formula & space group & system & method & remark & result \\
\hline
Fe$_{6}$AlSi & P4/mmm & germanium dopant on a silicon site (Ge$_{Si}$), 1 out of 4 & mBEEF & doubtful: it includes the strain energy of another functional's geometry & substitutional energy 0.33 eV \\
Ba2Cu3O5 & Cmmm & - & PBEsol & - & bulk modulus K 105 GPa \\
V5Cu & Cmmm & (010) surface, 6.0 Å film & PBEsol & - & computed energy band gap 0.00 eV \\
Ti2TlC & P63/mmc & - & PBEsol & - & DOS within ~0.4 eV of E$_{F}$ 0.369 states/eV per atom \\